Calculated properties

Q: What does r2SCAN give for LaRh (space group Cmcm)?
A: The theoretical density is 8.50 g cm⁻³, the atomisation energy per atom is 5.45 eV/atom and the electronic density of states at the Fermi level N(EF) is 0.342 per eV per atom.

Q: What does r2SCAN give for triclinic HfV6Rh (space group P1, No. 1)?
A: The theoretical density is 8.48 g cm⁻³, the energy above the lowest-energy combination of other phases is 41 meV per atom, the atomisation energy per atom is 5.19 eV/atom and the electronic density of states at the Fermi level N(EF) is 0.91 per eV per atom.

Q: What does r2SCAN+rVV10 give for hexagonal Pt4CuSb3 (space group P6_3/mmc, No. 194)?
A: The theoretical density is 13.38 g cm⁻³, the energy above the lowest-energy combination of other phases is 47 meV per atom, the atomisation energy per atom is 4.95 eV/atom and the electronic density of states at the Fermi level N(EF) is 0.44 per eV per atom.

Q: What does r2SCAN give for hexagonal Ba2LaTi3H3O6 (space group P6_3/mmc, No. 194)?
A: The theoretical density is 5.65 g cm⁻³, the energy above the lowest-energy combination of other phases is 55 meV per atom, the atomisation energy per atom is 5.54 eV/atom and the electronic density of states at the Fermi level N(EF) is 0.22 per eV per atom.

Task: estimate the r2SCAN+rVV10 result for orthorhombic Ti2PN (space group Pbcm, No. 57).
Answer: theoretical density 4.56 g cm⁻³, energy above the lowest-energy combination of other phases 103 meV per atom, atomisation energy per atom 6.12 eV/atom and electronic density of states at the Fermi level N(EF) 0.54 per eV per atom

Task: estimate the r2SCAN result for tetragonal TiCo2Zn (space group I4/mmm, No. 139).
Answer: theoretical density 7.86 g cm⁻³, atomisation energy per atom 4.19 eV/atom and electronic density of states at the Fermi level N(EF) 0.445 per eV per atom

Q: What does r2SCAN+U+rVV10 give for monoclinic tungsten oxydichloride (space group C2/m, No. 12)?
A: The theoretical density is 5.67 g cm⁻³ and the electronic density of states at the Fermi level N(EF) is 0.11 per eV per atom.
Measurements on WOCl2 (monoclinic) find a density of 5.92 g/cm³.

Q: What does r2SCAN give for monoclinic TaV2C2 (space group C2, No. 5)?
A: The theoretical density is 9.15 g cm⁻³, the energy above the lowest-energy combination of other phases is 33 meV per atom, the atomisation energy per atom is 7.13 eV/atom and the electronic density of states at the Fermi level N(EF) is 0.40 per eV per atom.